{"formula": "La2TeO6", "sg": "P212121", "xc": "r2SCAN", "√⟨u_a²⟩ of La at 298 K [angstrom]": 0.072, "u_rms(La) along b at 298 K [angstrom]": 0.073, "root-mean-square displacement of lanthanum along the c axis at 298 K [angstrom]": 0.072, "√⟨u_a²⟩ of Te at 298 K [angstrom]": 0.060, "u_rms(Te) along b at 298 K [angstrom]": 0.064, "root-mean-square displacement of tellurium along the c axis at 298 K [angstrom]": 0.064}